DFT results

Formula & System & Theory & Remark & Quadrupole coupling C_Q of ²H [MHz] & Field-gradient asymmetry η \\
\hline
non-crystalline Ga-Zn oxide of metal composition Ga:Zn = 2:1 & H atom (neighbours Ga at 1.68 Å (which has 3 O), Ga at 1.75 Å (4 O); nearest O at 2.67 and 2.71 Å) at an O vacancy holding two H (charge +2; as one H on metal and a hydroxyl; the missing O was bonded to 2 Ga and 1 Zn; nearest metals Ga at 1.8 Å, Ga at 1.9 Å, Zn at 3.2 Å, Ga at 3.4 Å and Ga at 3.5 Å) & r²SCAN & such values missed their lab check, which had only other elements; a learned potential made the glass & 0.085 & 0.10 \\